(In, Cl) co-doped rutile TiO2 with 1 In replacing Ti and 1 Cl replacing O in 16 formula units, most stable arrangement identified, unstressed, Cm (No. 8), ideal rutile frame with a ≤ b, mechanically clamped monodomain at 0 K
functional: r2SCAN+rVV10 with PBEsol's Born charges and ε∞
remark: this method missed its lab check; the rutile cell can't hold a distortion that may lower it; a very soft mode makes the permittivity uncertain along one axis; the cell is polar, so this may be a frozen ferroelectric's response; undoped rutile TiO2 comes out much too soft
lowest eigenvalue of ε(0): 40.0
middle eigenvalue of the static dielectric tensor: 132
static relative permittivity εr (maximum principal value): 389

Ruddlesden-Popper phase Sr5Zr4O13, mechanically clamped, single domain, 0 K, stress-free Cmc2_1 with a ≤ b along the ideal RP cell
functional: r2SCAN+rVV10 with PBEsol's Born charges and ε∞
remark: not checked against measurements
lowest eigenvalue of ε(0): 23.2
middle eigenvalue of the static dielectric tensor: 29.1
static relative permittivity εr (maximum principal value): 35.0

Ruddlesden-Popper phase Sr4Hf3O10, film with -2% biaxial strain in the (001) plane, P21/c symmetry, ideal Ruddlesden-Popper frame with a ≤ b, single-domain state at constant strain and 0 K
functional: PBEsol
remark: not checked against measurements; the Ruddlesden-Popper cell can't hold tilts that may lower it
lowest eigenvalue of ε(0): 19.3
middle eigenvalue of the static dielectric tensor: 26.3
static relative permittivity εr (maximum principal value): 36.9

TiO2:La (rutile, 2 La_Ti + 1 V_O in 16 f.u.), most stable configuration found, fully relaxed cell, P1 symmetry, parent rutile axes a ≤ b, monodomain response at 0 K and fixed strain
functional: LDA
remark: the same calculation in r2SCAN+rVV10 missed its lab check; the rutile cell is partly reconstructed; the rutile cell can't hold a distortion that may lower it; the cell is polar, so this may be a frozen ferroelectric's response; undoped rutile TiO2 comes out much too soft
lowest eigenvalue of ε(0): 41.4
static relative permittivity εr (maximum principal value): 113

CaTiO3–CaZrO3 perovskite superlattice with (111) orientation, 2 and 2 cation planes in turn, stress-free, space group Pc, pseudocubic axes a ≤ b ≤ c, single domain at 0 K and fixed strain
functional: r2SCAN+rVV10 with PBEsol's Born charges and ε∞
remark: this method missed its lab check; r2SCAN+rVV10 overestimates undoped CaTiO3's permittivity
lowest eigenvalue of ε(0): 65.8
middle eigenvalue of the static dielectric tensor: 85.3
static relative permittivity εr (maximum principal value): 94.7